Crystal, Space group, Functional, Remark, Magnetic moment per atom [Bohr magnetons per atom]
NaLi3(NH2)4, I-4, HSE06+D3, -, 0.00
cubic ScNi5, F-43m, r2SCAN, -, 0.38
rhombohedral Ta8Os, R-3, r2SCAN+rVV10, -, 0.00
hexagonal Ti3NbMn3, P-6m2, r2SCAN, -, 0.21
orthorhombic Li2CdGeO4, Pmn21, r2SCAN+rVV10, -, 0.00
LiPrSb, P4/nmm, r2SCAN, 4f moments left out, 0.00
hexagonal Ta3SiN2, P63/mmc, r2SCAN, -, 0.00
orthorhombic SrPd, Cmcm, r2SCAN, -, 0.00
tetragonal ZrOTe, P4/nmm, HSE06, -, 0.00
orthorhombic YPd, Pnma, r2SCAN, -, 0.00
orthorhombic Ni2Ir, Cmcm, r2SCAN, -, 0.67
rhombohedral Rb3BiO4, R3c, r2SCAN, -, 0.00
trigonal SbTe, P-3m1, rev-vdW-DF2, -, 0.00
orthorhombic CeRuC2, Amm2, r2SCAN, -, 0.00
Li3Mn2Cl8, C2/m, r2SCAN+U+rVV10, -, 0.69
tetragonal Er5CuS4, I4/m, r2SCAN+rVV10, 4f moments left out, 0.00